First-principles data

[r2SCAN meta-GGA] Cu4ZnHgSn2Se6Te2 (space group Cm): energy of mixing from Cu2HgSnSe3Te and Cu2ZnSnSe3Te in the Cm structure = 4.081 meV/atom